Computed values

| crystal | symmetry | system | observed | theory | result |
|---|---|---|---|---|---|
| Ge3SnS2Te2 | P4/mmm | - | - | PET-OMAD-S (machine-learned potential) | formation energy per atom -0.09 eV per atom |
| ordered PbS0.5Se0.5 | - | free-standing 2D crystal | - | PET-OMat-S (machine-learned potential) | formation energy per atom -0.49 eV per atom |
| ordered PbZr0.5Ti0.5O3 | P4mm | biaxial ε_∥ = -2%, (001) plane | - | PBEsol | hole effective mass (harmonic mean over directions) 0.491 m₀; E(ε) − E(0) 5.014 meV/atom; half-trace of the in-plane stress tensor (compression negative) -2.699 GPa |
| Ti3TaNb4Ru8 | P4mm | pressure: 16 GPa | - | PBE | DOS within ~0.4 eV of E_F 0.742 states/eV per atom |
| Mg2ScBiO6 | P4/mmm | - | - | MACE-MPA-0 (machine-learned potential) | minimum optical phonon frequency ω_min at the Γ point (imaginary modes negative) -241.5 cm-1 |
| MgSiO3 | Pbcn | -1.2% biaxial strain in the (001) plane | unstrained MgSiO3 (enstatite, Pbca): band gap = 8.8 eV (300 K, normal-incidence specular reflectance) | LDA | calculated lowest direct band-gap energy E_dir 4.878 eV |
| HfSn2S3Se3 | P3m1 | - | - | rev-vdW-DF2 | crystallographic density D_x 5.729 g/cm^3; nearest-neighbor distance averaged over all atoms 2.641 Å; a-axis length 3.733 Å; c-axis lattice parameter 17.99 Å; average Hf-site bond length (6 nearest neighbors) 2.674 Å |
| Sn2S3Se | Cm | +1.5% biaxial strain in the (100) plane, other dimensions held | - | r²SCAN+D3(BJ) | calculated lowest direct band-gap energy E_dir 1.532 eV |